1. Ga4NiTm (Cmcm), (010) facet, terminated by a half layer of Ga over Ga: DFT (r2SCAN) displacement of surface gallium atoms away from the middle of the slab -0.18 angstrom
2. In4SbAs3 (P-43m), (100) surface, ending in half a plane of As over 2 In: r²SCAN+rVV10 displacement of surface arsenic atoms away from the middle of the slab 0.02 angstrom
3. Ir7Sc4Si6 (Im-3m), (211) facet, terminated by a half layer of Sc over Si: DFT (r2SCAN) displacement of surface scandium atoms away from the middle of the slab -0.25 angstrom
4. V2NiTe2O10 (P-1), (001) facet, terminated by O over O and V: r²SCAN+U displacement of surface oxygen atoms away from the middle of the slab 0.18 angstrom